DFT results

amorphous Si2N2O with 1.7 NH2, 3.4 OH and 3.4 NH per nm², etch step (*NH)2(*O)Si(OH) + HF(g) + H2O(g) → (*NH)2SiF(OH) + *OH + H2O(g) (HF breaking the Si-O back bond, with H2O as the proton's relay), at the Si that starts bonded to O at 1.62, O at 1.66, N at 1.70 and N at 1.73 Å, whose 1.66 Å bond breaks, 1.18 nm² cell
functional: r²SCAN+rVV10
remark: one patch of a glass that a learned potential made; one site of one small amorphous model; the surface is metastable, as it has a lower form
Hirshfeld charge of the reacting F in the TS: -0.20 e